DFT results

We ran r²SCAN+rVV10 on BiCaLi (#62) and found that its rms displacement at 298 K (Li, a) is 0.156 Å, its rms displacement at 298 K (Li, b) is 0.126 Å, its rms displacement at 298 K (Li, c) is 0.127 Å, its rms displacement at 298 K (Ca, a) is 0.106 Å, its rms displacement at 298 K (Ca, b) is 0.110 Å and its rms displacement at 298 K (Ca, c) is 0.119 Å.